DFT results

* TiO(SeO4) (space group Cc, monoclinic), window: 700 1400: r2SCAN+rVV10 Raman efficiency of the most intense line between 700 and 1400 cm⁻¹ 273.4 10⁻⁹ per cm and steradian, differential Raman cross-section per unit volume summed over all non-LO lines between 700 and 1400 cm⁻¹ 1148.3 10⁻⁹ per cm and steradian, peak area of the strongest Raman mode in the 700–1400 cm⁻¹ region normalized to the area of the entire spectrum 6 %, maximum zone-center phonon frequency without the nonanalytic correction 1029 1/cm
* TiNbO4(OH) (space group Pnma, orthorhombic), window: 700 1400: r2SCAN meta-GGA Raman efficiency of the most intense line between 700 and 1400 cm⁻¹ 448.8 10⁻⁹ per cm and steradian, differential Raman cross-section per unit volume summed over all non-LO lines between 700 and 1400 cm⁻¹ 903.1 10⁻⁹ per cm and steradian, peak area of the strongest Raman mode in the 700–1400 cm⁻¹ region normalized to the area of the entire spectrum 14 %, maximum zone-center phonon frequency without the nonanalytic correction 3077 1/cm